Computed values

At the r²SCAN molecular dynamics level, the recoil ejection of O from the surface of bare alpha-Al$_{2}$O$_{3}$(0001) (kick 50° from the outward normal at a random open azimuth to the O atom with 3 O-Al bonds to the surface, 0.14 Å below the highest atom, 1.37 nm² cell at 0 K, single trajectory after a 15.08 eV recoil) shows an O restoring force (t = 6.21 fs) of 1.17 eV/Å, an O restoring force (t = 12.51 fs) of 2.23 eV/Å, an O restoring force (t = 19.26 fs) of 0.32 eV/Å, an O restoring force (t = 26.87 fs) of 1.03 eV/Å, an O restoring force (t = 35.14 fs) of 1.08 eV/Å and an O restoring force (t = 42.84 fs) of 0.84 eV/Å.

At the r²SCAN molecular dynamics level, the recoil ejection of O from the surface of initially bare β-Si3N4(10-10), then modified (2 N replaced by 3 O: 0.8 per nm²) (kick along the outward normal to the O atom, which has 2 O-Si bonds to the surface and is outermost, 1.32 nm² cell at 0 K, one trajectory after a recoil of 9.445 eV) shows an O restoring force (t = 5.27 fs) of 6.75 eV/Å, an O restoring force (t = 11.93 fs) of 6.01 eV/Å, an O restoring force (t = 21.81 fs) of 2.42 eV/Å, an O restoring force (t = 33.72 fs) of 1.03 eV/Å, an O restoring force (t = 53.19 fs) of 0.43 eV/Å and an O restoring force (t = 75.65 fs) of 0.22 eV/Å.

At the r²SCAN molecular dynamics level, the recoil ejection of O from the surface of initially bare cubic TaN(100), then modified (added O: 1.3 per nm²) (9.124 eV primary knock-on atom O in the topmost position, 1 O–Ta bond to the slab, directed along the normal toward vacuum, 0.77 nm² cell, 0 K, one simulation) shows an O restoring force (t = 5.49 fs) of 7.57 eV/Å, an O restoring force (t = 12.89 fs) of 3.78 eV/Å, an O restoring force (t = 23.46 fs) of 1.74 eV/Å, an O restoring force (t = 35.08 fs) of 0.84 eV/Å and an O restoring force (t = 51.68 fs) of 0.56 eV/Å.

At the r²SCAN molecular dynamics level, the recoil ejection of O from the surface of Ru(0001), with a quarter layer of O in hcp hollows (2×2) (kick 25° from the outward normal at a random open azimuth to the O atom, which has 3 O-Ru bonds to the surface and is outermost, 1.01 nm² cell at 0 K, one trajectory after a recoil of 7.612 eV) shows an O restoring force (t = 6.8 fs) of 4.36 eV/Å, an O restoring force (t = 13.69 fs) of 3.88 eV/Å, an O restoring force (t = 25.16 fs) of 1.80 eV/Å, an O restoring force (t = 38.81 fs) of 0.84 eV/Å and an O restoring force (t = 59.79 fs) of 0.30 eV/Å.